Relaxed structures from a DFT study of Zr on Pt's site in free-standing monolayer 1T-PtSe2

They can include metastable forms and reference structures, such as a clean host or a free molecule. Learned potentials proposed many of the starting structures, and made any amorphous part.

A slab (Pt24Se50Zr, charge +2), relaxed in r2SCAN+rVV10:
75
Lattice="18.4222 0 0 -9.2111 15.9541 0 0 0 19" pbc="T T F"
Se 9.191 13.59 7.897
Se 16.472 1.077 7.971
Se 1.823 1.114 8.14
Se 14.772 4.239 8.147
Se 0.033 4.262 8.124
Se 9.23 7.437 8.14
Se 9.193 1.043 8.163
Se 12.941 1.025 8.163
Se 5.439 1.055 8.205
Se 7.361 4.235 8.157
Se 11.07 4.231 8.154
Se 3.689 4.287 8.164
Se -1.835 7.446 8.175
Se 12.92 7.448 8.176
Se 1.842 7.469 8.183
Se 5.532 7.462 8.164
Se -0.015 10.641 8.197
Se 3.666 10.648 8.203
Se -3.694 10.656 8.193
Se 7.366 10.661 8.166
Se 11.065 10.661 8.168
Se -1.878 13.823 8.188
Se 1.833 13.81 8.189
Se 5.513 13.803 8.167
Se -5.573 13.868 8.2
Pt -1.779 3.122 9.421
Pt 7.329 0.003 9.499
Pt 11.061 -0.001 9.486
Pt 1.857 3.22 9.495
Pt 5.509 3.198 9.501
Pt 9.213 3.177 9.481
Pt 12.93 3.169 9.471
Pt -3.662 6.35 9.493
Pt 0.014 6.373 9.492
Pt 3.697 6.405 9.498
Pt 7.382 6.373 9.466
Pt 11.069 6.364 9.477
Pt -1.855 9.569 9.513
Pt 1.829 9.581 9.528
Pt 5.534 9.584 9.498
Pt 9.218 9.565 9.467
Pt 12.89 9.577 9.506
Pt -3.72 12.781 9.523
Pt -0.022 12.77 9.516
Pt 3.675 12.767 9.529
Pt 7.372 12.766 9.5
Pt 11.007 12.785 9.504
Zr 9.035 15.634 9.507
Pt 5.572 15.926 9.496
Pt 3.59 0.019 9.574
Se 7.364 2.133 10.818
Se 11.075 2.129 10.8
Se 14.798 2.11 10.796
Se -1.807 5.242 10.789
Se 1.865 5.337 10.829
Se 5.545 5.328 10.812
Se 9.221 5.306 10.797
Se 12.91 5.285 10.805
Se -3.693 8.483 10.829
Se -0.012 8.494 10.838
Se 3.696 8.522 10.831
Se 7.388 8.497 10.793
Se 11.044 8.49 10.804
Se -5.58 11.716 10.832
Se -1.87 11.704 10.839
Se 5.548 11.709 10.831
Se 9.198 11.673 10.831
Se -3.716 14.912 10.846
Se -0.01 14.915 10.815
Se 3.698 14.914 10.827
Se 0.051 2.136 10.855
Se 3.67 2.159 10.869
Se 1.826 11.714 10.854
Se -7.296 14.796 11.035
Se 7.172 14.753 11.104

A slab (Pt24Se50Zr, charge +2, net moment 2 μB), relaxed in r2SCAN+rVV10:
75
Lattice="18.4222 0 0 -9.2111 15.9541 0 0 0 19" pbc="T T F"
Se 1.947 1.125 7.992
Se 16.485 1.121 8.004
Se 9.211 13.68 7.964
Se 5.491 1.041 8.174
Se 9.211 1.045 8.173
Se 12.93 1.042 8.173
Se -0.001 4.247 8.172
Se 3.653 4.243 8.173
Se 7.358 4.249 8.151
Se 11.065 4.249 8.15
Se 14.77 4.242 8.172
Se -1.828 7.447 8.204
Se 1.829 7.447 8.205
Se 5.509 7.457 8.179
Se 9.211 7.458 8.151
Se 12.914 7.457 8.177
Se -3.676 10.648 8.205
Se 0 10.636 8.219
Se 3.676 10.648 8.205
Se 7.364 10.675 8.174
Se 11.058 10.676 8.175
Se -5.532 13.832 8.173
Se -1.848 13.813 8.203
Se 1.848 13.813 8.202
Se 5.533 13.833 8.173
Pt 3.64 0 9.506
Pt 7.352 0.001 9.503
Pt 11.07 0.001 9.502
Pt 14.782 0.001 9.506
Pt -1.821 3.155 9.503
Pt 1.821 3.154 9.501
Pt 5.514 3.184 9.48
Pt 9.212 3.19 9.474
Pt 12.91 3.184 9.479
Pt -3.676 6.368 9.506
Pt 0 6.366 9.531
Pt 3.676 6.368 9.508
Pt 7.367 6.383 9.476
Pt 11.056 6.383 9.475
Pt -5.535 9.588 9.507
Pt -1.844 9.571 9.538
Pt 1.844 9.572 9.538
Pt 5.535 9.588 9.508
Pt 9.211 9.587 9.48
Pt -7.391 12.802 9.503
Pt -3.697 12.771 9.531
Pt 0 12.766 9.536
Pt 3.697 12.772 9.53
Pt 7.392 12.802 9.502
Zr 9.233 15.885 9.501
Se 3.676 2.125 10.835
Se 7.363 2.141 10.806
Se 11.06 2.14 10.806
Se 14.747 2.125 10.836
Se -1.846 5.282 10.838
Se 1.845 5.279 10.837
Se 5.536 5.306 10.809
Se 9.212 5.318 10.794
Se 12.888 5.306 10.808
Se -3.703 8.5 10.837
Se 3.702 8.5 10.838
Se 7.385 8.508 10.808
Se 11.038 8.508 10.808
Se -5.565 11.72 10.836
Se 5.566 11.721 10.835
Se 9.211 11.708 10.835
Se -3.714 14.915 10.836
Se 0 14.913 10.833
Se 3.713 14.914 10.836
Se 0 8.496 10.861
Se -1.853 11.707 10.861
Se 1.854 11.707 10.861
Se 0 2.233 10.996
Se -7.247 14.821 11.036
Se 7.258 14.828 11.024

A slab (Pt24Se50Zr), relaxed in r2SCAN+rVV10:
75
Lattice="18.4222 0 0 -9.2111 15.9541 0 0 0 19" pbc="T T F"
Se 16.371 1.163 7.899
Se 9.21 13.712 8.034
Se 1.857 1.096 8.131
Se 12.912 1.045 8.174
Se 5.513 1.057 8.178
Se 9.212 1.058 8.174
Se 3.663 4.247 8.182
Se 0.007 4.254 8.181
Se 7.362 4.254 8.167
Se 11.053 4.253 8.161
Se 14.752 4.253 8.168
Se -1.841 7.444 8.191
Se 12.907 7.443 8.181
Se 1.831 7.45 8.191
Se 5.526 7.457 8.166
Se 9.211 7.451 8.164
Se -3.684 10.635 8.191
Se -0.004 10.638 8.195
Se 11.064 10.629 8.166
Se 3.677 10.651 8.192
Se 7.373 10.684 8.186
Se -5.533 13.832 8.18
Se -1.847 13.824 8.19
Se 1.843 13.822 8.193
Se 5.523 13.824 8.186
Pt 3.657 0.001 9.5
Pt 7.358 0.001 9.503
Pt 11.059 0.001 9.503
Pt 14.751 0.002 9.502
Zr 18.089 0.007 9.5
Pt 1.835 3.193 9.52
Pt 5.517 3.189 9.494
Pt 9.206 3.191 9.49
Pt 12.897 3.188 9.483
Pt 16.584 3.17 9.482
Pt -3.678 6.369 9.507
Pt 0 6.377 9.515
Pt 3.683 6.383 9.497
Pt 7.366 6.385 9.489
Pt 11.052 6.382 9.49
Pt -5.528 9.573 9.508
Pt -1.844 9.572 9.517
Pt 1.841 9.575 9.516
Pt 5.533 9.588 9.497
Pt 9.211 9.58 9.489
Pt -3.694 12.767 9.51
Pt -0.005 12.765 9.516
Pt 3.686 12.769 9.523
Pt 7.372 12.787 9.522
Pt 11.046 12.763 9.482
Se 3.677 2.124 10.822
Se 7.363 2.133 10.815
Se 11.054 2.135 10.813
Se 14.734 2.133 10.819
Se -1.838 5.273 10.818
Se 1.853 5.326 10.837
Se 5.526 5.321 10.814
Se 9.206 5.32 10.811
Se 12.889 5.306 10.813
Se -3.685 8.5 10.839
Se 0 8.505 10.841
Se 3.696 8.513 10.824
Se 7.37 8.513 10.814
Se 11.042 8.507 10.815
Se -5.548 11.709 10.822
Se -1.849 11.702 10.839
Se 1.842 11.704 10.845
Se 5.541 11.704 10.837
Se 9.218 11.704 10.821
Se -3.7 14.9 10.825
Se 0 14.899 10.832
Se 3.703 14.912 10.83
Se -7.356 14.862 10.866
Se -0.001 2.247 10.972
Se 7.163 14.795 11.101

A slab (Pt24Se50Zr, charge +1, net moment 1 μB), relaxed in HSE06:
75
Lattice="18.4601 0 0 -9.23 15.9869 0 0 0 19" pbc="T T F"
Se 9.18 13.557 7.883
Se 16.518 1.075 8.043
Se 12.972 1.028 8.2
Se 5.491 1.062 8.217
Se 9.227 1.052 8.186
Se 11.094 4.246 8.173
Se 0.027 4.286 8.169
Se 3.702 4.296 8.194
Se 7.385 4.256 8.174
Se 14.791 4.26 8.174
Se -1.837 7.47 8.204
Se 1.848 7.485 8.204
Se 5.541 7.473 8.182
Se 9.241 7.453 8.158
Se 12.943 7.468 8.193
Se -3.697 10.672 8.213
Se -0.008 10.665 8.223
Se 3.677 10.665 8.219
Se 7.37 10.668 8.181
Se 11.082 10.666 8.175
Se 1.842 13.838 8.219
Se 5.513 13.831 8.201
Se -5.564 13.884 8.217
Se -1.867 13.851 8.218
Se 1.801 1.073 8.277
Pt -1.816 3.171 9.442
Pt 7.367 0.006 9.502
Pt 1.87 3.241 9.496
Pt 5.539 3.211 9.494
Pt 9.237 3.192 9.477
Pt 12.944 3.184 9.473
Pt -3.68 6.384 9.491
Pt 0.009 6.403 9.5
Pt 3.705 6.42 9.498
Pt 7.394 6.393 9.47
Pt 11.087 6.386 9.471
Pt -1.855 9.596 9.515
Pt 1.838 9.6 9.525
Pt 5.539 9.596 9.498
Pt 9.229 9.581 9.464
Pt 12.914 9.599 9.5
Pt -3.717 12.802 9.52
Pt -0.015 12.795 9.522
Pt 3.681 12.784 9.532
Pt 7.37 12.768 9.5
Pt 11.039 12.789 9.478
Zr 8.965 15.536 9.501
Pt 1.855 15.984 9.493
Pt 5.555 15.955 9.518
Pt 3.652 0.014 9.552
Se 0.027 2.099 10.721
Se 7.387 2.144 10.789
Se 11.089 2.135 10.78
Se 14.803 2.126 10.778
Se 3.696 2.168 10.824
Se -1.827 5.287 10.776
Se 5.557 5.344 10.79
Se 9.239 5.326 10.77
Se 12.927 5.31 10.774
Se 1.866 5.353 10.801
Se -3.704 8.518 10.807
Se -0.009 8.524 10.82
Se 3.699 8.536 10.814
Se 7.397 8.518 10.777
Se 11.062 8.515 10.775
Se -5.596 11.748 10.794
Se -1.871 11.732 10.82
Se 1.831 11.73 10.836
Se 5.551 11.717 10.816
Se 9.22 11.691 10.796
Se -3.707 14.94 10.819
Se -0.005 14.944 10.8
Se 3.694 14.932 10.82
Se -7.329 14.844 10.952
Se 7.147 14.73 11.117

A slab (Pt24Se50Zr), relaxed in HSE06:
75
Lattice="18.4601 0 0 -9.23 15.9869 0 0 0 19" pbc="T T F"
Se 16.412 1.163 7.92
Se 9.229 13.732 8.048
Se 12.943 1.046 8.191
Se 1.87 1.101 8.15
Se 5.527 1.059 8.196
Se 9.233 1.058 8.192
Se 0.006 4.263 8.202
Se 3.672 4.256 8.201
Se 7.378 4.262 8.184
Se 11.076 4.261 8.176
Se 14.783 4.259 8.183
Se -1.844 7.459 8.209
Se 1.836 7.465 8.211
Se 5.537 7.472 8.186
Se 9.23 7.464 8.18
Se 12.934 7.458 8.197
Se 11.087 10.65 8.183
Se -3.691 10.656 8.209
Se -0.003 10.658 8.215
Se 3.686 10.672 8.212
Se 7.388 10.704 8.203
Se 1.849 13.848 8.212
Se -5.542 13.858 8.2
Se -1.849 13.851 8.209
Se 5.534 13.851 8.205
Pt 3.669 0 9.5
Pt 7.376 0 9.499
Pt 11.084 0 9.499
Pt 14.779 0 9.499
Pt 1.84 3.201 9.518
Pt 5.53 3.195 9.491
Pt 9.227 3.197 9.484
Pt 12.924 3.194 9.477
Pt 16.616 3.18 9.478
Pt -3.686 6.381 9.502
Pt 0 6.39 9.513
Pt 3.691 6.396 9.495
Pt 7.382 6.397 9.484
Pt 11.076 6.393 9.484
Pt -5.539 9.591 9.503
Pt -1.847 9.591 9.514
Pt 1.846 9.594 9.514
Pt 5.545 9.606 9.496
Pt 9.23 9.598 9.484
Pt -3.7 12.792 9.508
Pt -0.003 12.791 9.514
Pt 3.694 12.794 9.521
Pt 7.387 12.808 9.519
Pt 11.071 12.786 9.479
Zr 8.91 15.985 9.499
Se 3.688 2.129 10.798
Se 7.381 2.136 10.789
Se 11.079 2.139 10.786
Se 14.764 2.137 10.792
Se -1.842 5.284 10.794
Se 1.856 5.338 10.815
Se 5.539 5.331 10.789
Se 9.227 5.329 10.783
Se 12.915 5.316 10.785
Se -3.693 8.516 10.812
Se 0 8.523 10.817
Se 3.705 8.53 10.8
Se 7.387 8.529 10.788
Se 11.066 8.523 10.787
Se -5.558 11.731 10.797
Se -1.851 11.725 10.814
Se 1.847 11.727 10.821
Se 5.553 11.728 10.814
Se 9.237 11.724 10.796
Se -7.358 14.885 10.85
Se -3.703 14.928 10.802
Se 0.003 14.929 10.806
Se 3.713 14.941 10.807
Se -0.001 2.254 10.948
Se 7.18 14.824 11.08

A slab (Pt24Se50Zr, charge +2), relaxed in HSE06:
75
Lattice="18.4601 0 0 -9.23 15.9869 0 0 0 19" pbc="T T F"
Se 9.205 13.602 7.909
Se 16.497 1.071 7.989
Se 0.033 4.266 8.142
Se 9.204 1.041 8.191
Se 12.96 1.02 8.18
Se 1.816 1.105 8.176
Se 5.446 1.061 8.234
Se 7.37 4.245 8.181
Se 11.089 4.235 8.17
Se 14.803 4.24 8.158
Se 3.696 4.297 8.19
Se 9.247 7.448 8.159
Se -1.835 7.459 8.195
Se 1.85 7.485 8.201
Se 5.544 7.477 8.184
Se 12.948 7.459 8.194
Se -3.702 10.677 8.222
Se -0.017 10.662 8.224
Se 3.672 10.667 8.225
Se 7.379 10.677 8.185
Se 11.085 10.675 8.186
Se 1.83 13.833 8.216
Se 5.515 13.825 8.192
Se -5.585 13.893 8.231
Se -1.888 13.852 8.223
Pt -1.788 3.13 9.416
Pt 7.341 0.003 9.512
Pt 1.862 3.223 9.497
Pt 5.519 3.208 9.51
Pt 9.23 3.183 9.48
Pt 12.954 3.171 9.461
Pt -3.667 6.359 9.485
Pt 0.019 6.383 9.487
Pt 3.707 6.42 9.498
Pt 7.397 6.387 9.468
Pt 11.092 6.373 9.471
Pt -1.858 9.584 9.517
Pt 1.833 9.598 9.529
Pt 5.543 9.601 9.499
Pt 9.234 9.579 9.465
Pt 12.916 9.591 9.508
Pt -3.73 12.804 9.535
Pt -0.026 12.792 9.525
Pt 3.678 12.786 9.532
Pt 7.38 12.784 9.499
Pt 11.032 12.797 9.503
Zr 9.03 15.643 9.501
Pt 1.848 15.98 9.489
Pt 5.566 15.952 9.495
Pt 3.605 0.016 9.581
Se 0.051 2.127 10.822
Se 7.378 2.14 10.803
Se 11.098 2.132 10.775
Se 14.825 2.11 10.766
Se -1.804 5.247 10.763
Se 1.874 5.347 10.806
Se 5.558 5.344 10.795
Se 9.243 5.316 10.773
Se 12.94 5.29 10.774
Se -3.7 8.491 10.806
Se -0.009 8.504 10.816
Se 3.703 8.539 10.814
Se 7.402 8.513 10.773
Se 11.066 8.501 10.78
Se -5.596 11.734 10.817
Se -1.876 11.721 10.827
Se 1.826 11.731 10.838
Se 5.557 11.729 10.813
Se 9.215 11.689 10.806
Se -3.729 14.94 10.839
Se -0.013 14.942 10.803
Se 3.702 14.937 10.811
Se 3.679 2.163 10.854
Se -7.32 14.823 11.01
Se 7.175 14.773 11.091

A slab (Pt24Se50Zr, charge -1, net moment 1 μB), relaxed in r2SCAN+rVV10:
75
Lattice="18.4222 0 0 -9.2111 15.9541 0 0 0 19" pbc="T T F"
Se 16.377 1.186 7.905
Se 1.892 1.115 8.129
Se 9.185 13.771 8.149
Se 5.522 1.059 8.2
Se 9.221 1.055 8.203
Se 12.907 1.055 8.206
Se 14.751 4.247 8.206
Se -0.007 4.264 8.192
Se 3.683 4.251 8.19
Se 7.354 4.254 8.181
Se 11.046 4.262 8.166
Se -1.846 7.449 8.21
Se 1.83 7.449 8.201
Se 5.529 7.441 8.179
Se 12.906 7.443 8.201
Se 9.205 7.457 8.183
Se -3.69 10.639 8.211
Se -0.01 10.641 8.213
Se 3.674 10.642 8.203
Se 7.368 10.639 8.194
Se 11.051 10.645 8.204
Se -5.545 13.835 8.21
Se -1.848 13.828 8.211
Se 1.838 13.827 8.211
Se 5.521 13.823 8.2
Pt 3.666 0.006 9.522
Pt 7.364 0.002 9.528
Pt 11.064 0 9.532
Pt 14.767 -0.001 9.511
Pt -1.824 3.168 9.513
Pt 1.834 3.198 9.543
Pt 5.516 3.189 9.515
Pt 9.218 3.188 9.511
Pt 12.884 3.195 9.513
Pt 0.001 6.377 9.532
Pt 3.68 6.379 9.512
Pt 7.369 6.38 9.507
Pt 11.057 6.379 9.511
Pt 14.741 6.372 9.53
Pt -1.85 9.576 9.536
Pt 1.838 9.573 9.528
Pt 5.525 9.574 9.514
Pt 9.205 9.582 9.519
Pt 12.889 9.576 9.529
Pt -3.696 12.769 9.533
Pt -0.007 12.767 9.536
Pt 3.688 12.762 9.534
Pt 7.357 12.758 9.548
Pt 11.035 12.781 9.528
Zr 18.129 0.207 9.563
Se 7.363 2.134 10.838
Se 11.06 2.129 10.85
Se 14.762 2.114 10.847
Se -1.837 5.279 10.838
Se 1.851 5.319 10.849
Se 5.525 5.32 10.831
Se 9.213 5.316 10.824
Se 12.893 5.312 10.846
Se 3.683 8.506 10.841
Se 7.365 8.506 10.833
Se 11.044 8.508 10.84
Se -5.543 11.707 10.85
Se -3.7 14.902 10.848
Se 3.724 14.905 10.838
Se 3.697 2.119 10.855
Se -3.689 8.503 10.859
Se -0.002 8.506 10.858
Se -1.849 11.703 10.863
Se 1.843 11.7 10.858
Se 5.524 11.685 10.856
Se 9.22 11.694 10.86
Se -7.358 14.889 10.889
Se 0.003 14.895 10.86
Se -0.02 2.315 11.095
Se 7.217 14.814 11.067

A slab (Pt24Se50Zr, charge -2, net moment 2 μB), relaxed in r2SCAN+rVV10:
75
Lattice="18.4222 0 0 -9.2111 15.9541 0 0 0 19" pbc="T T F"
Se 16.414 1.161 7.827
Se 9.209 13.717 8.029
Se 1.839 1.096 8.149
Se 5.504 1.068 8.165
Se 9.216 1.067 8.162
Se 12.881 1.076 8.175
Se 11.055 4.234 8.157
Se 14.752 4.242 8.184
Se 0.024 4.261 8.179
Se 3.669 4.255 8.172
Se 7.365 4.254 8.16
Se -1.835 7.445 8.184
Se 1.841 7.434 8.164
Se 12.904 7.433 8.186
Se 5.54 7.457 8.154
Se 9.203 7.453 8.152
Se -3.681 10.636 8.177
Se 0.001 10.637 8.182
Se 11.067 10.623 8.157
Se 3.702 10.654 8.153
Se 7.389 10.66 8.172
Se -5.529 13.839 8.168
Se -1.846 13.832 8.177
Se 1.834 13.832 8.172
Se 5.531 13.846 8.163
Pt 3.652 0.002 9.494
Pt 7.354 0.002 9.494
Pt 11.054 0.002 9.494
Pt 14.815 0 9.491
Pt 16.582 3.148 9.476
Pt 1.841 3.198 9.518
Pt 5.517 3.19 9.491
Pt 9.208 3.19 9.489
Pt 12.897 3.193 9.498
Pt -3.673 6.366 9.506
Pt 0.013 6.384 9.504
Pt 3.688 6.389 9.488
Pt 7.371 6.383 9.484
Pt 11.06 6.379 9.495
Pt -5.523 9.571 9.501
Pt -1.84 9.575 9.505
Pt 1.848 9.58 9.493
Pt 5.539 9.591 9.481
Pt 9.224 9.572 9.484
Pt -3.694 12.769 9.497
Pt -0.004 12.768 9.499
Pt 3.686 12.766 9.488
Pt 7.371 12.812 9.508
Pt 11.049 12.761 9.469
Zr 8.798 15.948 9.497
Se 3.68 2.119 10.82
Se 7.365 2.125 10.812
Se 11.045 2.126 10.816
Se 14.741 2.111 10.821
Se -1.824 5.288 10.811
Se 1.856 5.335 10.832
Se 5.53 5.323 10.81
Se 9.212 5.321 10.806
Se 12.914 5.303 10.836
Se -3.674 8.502 10.833
Se -0.007 8.505 10.835
Se 3.694 8.527 10.803
Se 7.375 8.514 10.804
Se 11.052 8.527 10.826
Se -5.545 11.706 10.813
Se -1.848 11.705 10.829
Se 1.845 11.724 10.83
Se 5.543 11.718 10.799
Se 9.23 11.698 10.808
Se -7.372 14.861 10.842
Se -3.709 14.891 10.825
Se 0.003 14.892 10.826
Se 3.676 14.885 10.809
Se 0.001 2.236 10.953
Se 7.208 14.798 11.173

A slab (Pt24Se50Zr, charge +1, net moment 1 μB), relaxed in HSE06:
75
Lattice="18.4601 0 0 -9.23 15.9869 0 0 0 19" pbc="T T F"
Se 16.337 1.173 7.884
Se 9.196 13.768 8.044
Se 12.93 1.05 8.181
Se 5.576 1.059 8.195
Se 9.248 1.063 8.182
Se 0.018 4.228 8.218
Se 3.671 4.225 8.219
Se 7.384 4.268 8.175
Se 11.081 4.278 8.16
Se 14.784 4.266 8.177
Se 1.838 7.446 8.22
Se -1.83 7.45 8.215
Se 5.531 7.465 8.188
Se 9.231 7.485 8.175
Se 12.945 7.476 8.196
Se 0.008 10.648 8.224
Se -3.674 10.661 8.206
Se 3.681 10.664 8.22
Se 7.382 10.719 8.202
Se 11.091 10.679 8.176
Se -1.818 13.846 8.205
Se 1.852 13.839 8.22
Se 5.511 13.847 8.202
Se -5.499 13.869 8.17
Se 1.837 1.025 8.277
Pt -7.387 12.83 9.442
Pt 3.747 0 9.498
Pt 7.418 0 9.498
Pt 11.086 0 9.499
Pt 14.749 0 9.5
Zr 17.945 -0.001 9.5
Pt 5.556 3.193 9.496
Pt 9.239 3.208 9.471
Pt 12.918 3.203 9.465
Pt 16.601 3.166 9.479
Pt -3.684 6.385 9.502
Pt 0.005 6.368 9.522
Pt 3.695 6.378 9.504
Pt 7.389 6.404 9.48
Pt 11.08 6.41 9.473
Pt -5.535 9.609 9.494
Pt -1.841 9.583 9.517
Pt 1.85 9.577 9.524
Pt 5.546 9.602 9.495
Pt 9.235 9.619 9.476
Pt -3.674 12.794 9.501
Pt 0.009 12.779 9.525
Pt 3.688 12.784 9.533
Pt 7.371 12.82 9.518
Pt 1.844 3.157 9.555
Se -7.393 14.962 10.721
Se 3.732 2.118 10.827
Se 7.412 2.141 10.792
Se 11.081 2.148 10.778
Se 14.74 2.14 10.797
Se -1.848 5.267 10.796
Se 1.861 5.308 10.822
Se 5.556 5.325 10.791
Se 9.238 5.339 10.773
Se 12.911 5.323 10.777
Se -3.699 8.521 10.809
Se 0.001 8.501 10.822
Se 3.715 8.511 10.802
Se 7.4 8.536 10.782
Se 11.068 8.541 10.777
Se -1.846 11.718 10.821
Se 1.85 11.708 10.837
Se 5.555 11.72 10.821
Se -5.559 11.762 10.778
Se 9.249 11.759 10.779
Se -3.654 14.927 10.801
Se 0.018 14.923 10.815
Se 3.699 14.937 10.817
Se -0.034 2.22 10.954
Se 7.107 14.814 11.116

A slab (Pt24Se50Zr), relaxed in HSE06:
75
Lattice="18.4601 0 0 -9.23 15.9869 0 0 0 19" pbc="T T F"
Se 2.005 1.172 7.934
Se 16.469 1.154 7.965
Se 7.38 4.265 8.149
Se 9.232 13.828 8.13
Se 5.538 1.059 8.154
Se 9.225 1.057 8.17
Se 12.911 1.061 8.153
Se 3.657 4.247 8.168
Se 14.801 4.242 8.171
Se -0.003 4.269 8.178
Se 11.076 4.264 8.15
Se -1.836 7.46 8.184
Se 1.832 7.461 8.184
Se 5.527 7.46 8.16
Se 9.228 7.468 8.156
Se 12.93 7.458 8.159
Se -3.688 10.665 8.181
Se -0.002 10.661 8.187
Se 3.684 10.664 8.181
Se 7.38 10.675 8.169
Se 11.077 10.676 8.17
Se -5.543 13.854 8.173
Se -1.849 13.855 8.182
Se 1.842 13.855 8.181
Se 5.538 13.855 8.171
Pt 3.685 0.008 9.449
Pt 14.765 0.007 9.448
Pt 7.373 0.002 9.475
Pt 11.078 0.002 9.475
Zr 0.035 0.311 9.468
Pt -1.836 3.185 9.484
Pt 1.834 3.187 9.48
Pt 5.532 3.198 9.451
Pt 9.227 3.2 9.455
Pt 12.923 3.197 9.453
Pt -3.687 6.384 9.468
Pt -0.002 6.391 9.493
Pt 3.684 6.386 9.468
Pt 7.382 6.399 9.456
Pt 11.075 6.398 9.456
Pt -5.541 9.595 9.467
Pt -1.848 9.593 9.486
Pt 1.844 9.594 9.486
Pt 5.538 9.597 9.468
Pt 9.228 9.603 9.462
Pt -7.387 12.802 9.482
Pt -3.699 12.793 9.483
Pt -0.003 12.792 9.487
Pt 3.694 12.794 9.481
Pt 7.386 12.806 9.477
Se 3.697 2.131 10.765
Se 7.376 2.145 10.758
Se 11.078 2.144 10.758
Se 14.759 2.127 10.766
Se -1.853 5.307 10.783
Se 1.85 5.306 10.782
Se 5.539 5.326 10.758
Se 9.228 5.333 10.755
Se 12.918 5.326 10.759
Se -3.698 8.516 10.774
Se -0.002 8.525 10.794
Se 3.694 8.518 10.775
Se 7.385 8.528 10.76
Se 11.072 8.527 10.76
Se -5.543 11.718 10.78
Se -1.852 11.726 10.788
Se 1.847 11.727 10.788
Se 5.542 11.723 10.777
Se 9.227 11.732 10.768
Se -3.727 14.938 10.767
Se -0.005 14.927 10.785
Se 3.715 14.937 10.768
Se 7.316 14.902 10.85
Se -7.308 14.888 10.873
Se 0.003 2.368 11.066

A slab (Pt24Se50Zr), relaxed in HSE06:
75
Lattice="18.4601 0 0 -9.23 15.9869 0 0 0 19" pbc="T T F"
Se 9.209 13.623 7.92
Se 16.505 1.12 8.054
Se 5.518 1.046 8.202
Se 12.96 1.04 8.206
Se 1.885 1.063 8.15
Se 9.235 1.053 8.188
Se -0.003 4.251 8.203
Se 3.677 4.251 8.198
Se 7.376 4.252 8.186
Se 11.076 4.255 8.183
Se 14.762 4.27 8.186
Se -1.851 7.456 8.212
Se 1.836 7.453 8.212
Se 5.529 7.46 8.194
Se 9.224 7.455 8.179
Se 12.922 7.466 8.2
Se -0.005 10.648 8.218
Se -3.696 10.654 8.212
Se 3.683 10.657 8.215
Se 7.373 10.679 8.193
Se 11.076 10.666 8.186
Se -1.852 13.838 8.213
Se 1.85 13.836 8.215
Se 5.528 13.848 8.208
Se -5.538 13.854 8.204
Pt 1.831 3.171 9.501
Pt 5.528 3.185 9.493
Pt 9.227 3.189 9.487
Pt 12.923 3.189 9.487
Pt 16.605 3.188 9.483
Pt -0.006 6.38 9.51
Pt 3.684 6.381 9.502
Pt 7.378 6.386 9.487
Pt 11.071 6.388 9.487
Pt 14.763 6.388 9.506
Pt -1.852 9.585 9.517
Pt 1.841 9.582 9.517
Pt 5.538 9.592 9.502
Pt 9.224 9.589 9.479
Pt 12.91 9.598 9.505
Pt -3.7 12.786 9.516
Pt -0.003 12.782 9.516
Pt 3.692 12.783 9.523
Pt 7.386 12.792 9.501
Pt 11.058 12.794 9.481
Zr 9.07 15.7 9.501
Pt -5.542 15.974 9.52
Pt -1.85 15.979 9.497
Pt 1.857 15.979 9.498
Pt 5.551 15.973 9.522
Se 3.683 2.123 10.8
Se 7.382 2.125 10.791
Se 11.075 2.126 10.791
Se 14.768 2.131 10.799
Se -1.854 5.302 10.801
Se 1.843 5.309 10.805
Se 5.537 5.317 10.792
Se 9.224 5.32 10.786
Se 12.91 5.315 10.79
Se -3.706 8.525 10.815
Se -0.005 8.514 10.817
Se 3.696 8.518 10.809
Se 7.388 8.518 10.788
Se 11.057 8.521 10.788
Se -5.579 11.744 10.796
Se -1.853 11.719 10.82
Se 1.845 11.716 10.824
Se 5.562 11.725 10.809
Se 9.228 11.711 10.795
Se -3.683 14.919 10.817
Se 0.005 14.924 10.803
Se 3.699 14.925 10.817
Se -0.022 2.163 10.85
Se -7.28 14.852 10.953
Se 7.195 14.787 11.08

A slab (Pt24Se50Zr, charge -1, net moment 1 μB), relaxed in HSE06:
75
Lattice="18.4601 0 0 -9.23 15.9869 0 0 0 19" pbc="T T F"
Se 16.37 1.007 7.856
Se 1.912 1.132 8.199
Se 9.215 13.777 8.217
Se 5.545 1.064 8.291
Se 9.238 1.057 8.302
Se 12.936 1.053 8.291
Se 3.663 4.248 8.323
Se 7.385 4.26 8.299
Se 11.088 4.259 8.302
Se 5.535 7.449 8.305
Se 12.927 7.448 8.308
Se -1.841 7.46 8.35
Se 1.838 7.453 8.329
Se 9.232 7.452 8.305
Se 11.071 10.648 8.29
Se -3.695 10.654 8.318
Se -0.002 10.653 8.327
Se 3.691 10.654 8.311
Se 7.385 10.669 8.306
Se 1.849 13.843 8.312
Se 5.529 13.814 8.286
Se -5.552 13.854 8.294
Se -1.848 13.853 8.306
Se -0.01 4.273 8.37
Se 14.824 4.257 8.355
Zr 18.139 0.227 9.527
Pt 3.671 0.004 9.577
Pt 16.641 3.133 9.636
Pt 1.839 3.196 9.645
Pt 5.534 3.19 9.6
Pt 9.235 3.191 9.599
Pt 12.94 3.186 9.601
Pt -3.685 6.398 9.641
Pt 3.686 6.383 9.62
Pt 7.385 6.387 9.606
Pt 11.081 6.387 9.61
Pt -1.85 9.597 9.633
Pt 1.845 9.592 9.627
Pt 5.54 9.587 9.606
Pt 9.23 9.59 9.601
Pt 12.917 9.594 9.61
Pt -3.705 12.795 9.604
Pt -0.005 12.79 9.617
Pt 3.69 12.777 9.618
Pt 7.376 12.783 9.611
Pt 11.059 12.796 9.584
Pt -1.85 15.984 9.603
Pt 1.86 15.981 9.602
Pt 5.548 15.965 9.561
Pt -0.004 6.402 9.659
Se 3.7 2.112 10.906
Se 7.383 2.129 10.898
Se 11.082 2.125 10.898
Se 14.775 2.083 10.888
Se 1.851 5.325 10.943
Se 5.539 5.318 10.911
Se 9.23 5.319 10.907
Se 12.925 5.311 10.911
Se -3.699 8.538 10.935
Se -0.002 8.543 10.946
Se 3.696 8.522 10.916
Se 7.384 8.52 10.908
Se 11.073 8.524 10.903
Se -5.551 11.734 10.905
Se -1.858 11.739 10.92
Se 1.836 11.727 10.933
Se 5.537 11.71 10.915
Se 9.232 11.726 10.895
Se -7.39 14.92 10.897
Se -3.714 14.93 10.893
Se 0.004 14.923 10.912
Se 3.726 14.93 10.897
Se -1.852 5.46 11.025
Se 0.005 2.286 11.144
Se 7.235 14.837 11.075
